| Compound | Space group | Theory | Calculated electronic band gap [eV] |
|---|---|---|---|
| In4Br3Cl | #8 | PBEsol | 0.7 |
| Co2Pt2IrAl | #99 | HSE06 | 0.0 |